{"compound": "CrMn2Al", "space_group": "P4/mmm", "method": "r2SCAN+rVV10", "remark": "doubtful", "ΔH_f [eV atom⁻¹]": -0.16}
{"compound": "BaAg5Zn2", "space_group": "Immm", "method": "mBEEF", "remark": "doubtful: it includes the strain energy of another functional's geometry", "ΔH_f [eV atom⁻¹]": -0.13}